When the reaction MoCl5* + Si* → MoCl4* + SiCl* on Mo(110) precovered with 10.7 Si per nm² (1.12 nm² cell) is calculated with harmonic transition-state theory on RPBE//rev-vdW-DF2 (remark: an adsorbed state may be short-lived; it may split as it lands; the saddle has no imaginary mode on a rigid slab; the barrier may be too low, as DFT didn't follow the whole path; DFT didn't follow the whole path; may be too fast, as any rise to the separated fragments isn't counted), the log10 of the forward rate constant in site⁻¹ s⁻¹ at 200 °C and unit coverages is 2.3, the log10 of the forward rate constant in site⁻¹ s⁻¹ at 300 °C and unit coverages is 3.9 and the log10 of the forward rate constant in site⁻¹ s⁻¹ at 400 °C and unit coverages is 5.0.